First-principles data

With r2SCAN+rVV10 on rescaled r2SCAN geometries, we obtain for iodine diffusing interstitially in IrSi (space group Pnma, orthorhombic) (at the energy minimum I displaces one Si atom and sits on its lattice site) (remark: not checked against measurements; the lowest interstitial has a host atom off its site, which may take a high barrier to reach; the small cell strains the interstitial, raising its energy; the small cell strains the saddle, raising its energy; a lower path may have been missed; reaching this path from the most stable site may cost more) an activation energy for migration in the (100) plane neglecting zero-point energy of 3.08 eV and an E_m in the (100) plane (incl. r2SCAN ZPE) of 3.08 eV.